Calculated properties

Q: What does HSE06 (partly with r²SCAN force constants) + T-matrix and Boltzmann transport give for a Pb atom occupying a Si lattice site in 4H-silicon carbide (4H, Si h-site, charge state 0, defect density 1e20 cm-3, isotropic average) (remark: the same calculation in r2SCAN missed its lab check; from a small supercell, whose images affect the defect strongly)?
A: The κ_lat at room temperature with the defects modeled as pure mass disorder is 139 W/mK and the LTC at room temperature with the defect modelled solely by changes in interatomic force constants is 347 W/mK.